Crystal & Space group & System & Theory & Result \\
\hline
MnRhAu2 & P4/mmm & 197Au Mössbauer spectrum & r²SCAN & gold quadrupole splitting Δ 1.27 mm/s; Au-site Vzz 11.9 ×10²¹ V/m²; electric field gradient asymmetry η at the gold nucleus 0.16 \\
LaIrAl11 & C2/m & 193Ir Mössbauer spectrum & r²SCAN & iridium quadrupole splitting Δ 0.46 mm/s; Ir-site Vzz 2.86 ×10²¹ V/m²; electric field gradient asymmetry η at the iridium nucleus 0.47 \\
Ru2Ir & Pnma & Ir-193 Mossbauer data & r²SCAN & iridium quadrupole splitting Δ -0.22 mm/s; Ir-site Vzz -1.43 ×10²¹ V/m²; electric field gradient asymmetry η at the iridium nucleus 0.20 \\
PdAu2Bi4 & C2/m & Au-197 Mossbauer data & r2SCAN+rVV10 & gold quadrupole splitting Δ 0.59 mm/s; Au-site Vzz 4.85 ×10²¹ V/m²; electric field gradient asymmetry η at the gold nucleus 1 \\